Computed values

1. Ba2YZrO6 in C2/m: r2SCAN (remark: without LO-TO splitting) maximum zone-center phonon frequency (no LO-TO splitting) 723 cm⁻¹
2. rhombohedral BaTiO3 in R3m: PBEsol calculated bandgap 2.32 eV; vs experimental value: BaTiO3 (P4mm): band gap = 3.1 eV (bulk)
3. PbLaAgSeTe2 in Cmcm: MACE-MPA-0 (machine-learned potential) enthalpy of formation -0.89 eV atom⁻¹
4. Tl2BiOF5 in I4mm: PBEsol enthalpy of formation -1.63 eV atom⁻¹
5. Sc5Y3N8 in P4mm: PET-MAD-S 1.6 (machine-learned potential) enthalpy of formation -2.07 eV atom⁻¹
6. SrBi5 in C2/m: HSE06 DOS within ~0.4 eV of EF 0.435 states/eV per atom
7. SrFe2O6 in P-31m, lattice parameters set to SrRu2O6 values: PBEsol magnetic moment per atom 0.67 μB/atom
8. ScTi5 in P-62m, on the lattice of ScHf5: vdW-DF-cx DOS within ~0.2 eV of EF 1.601 states/eV per atom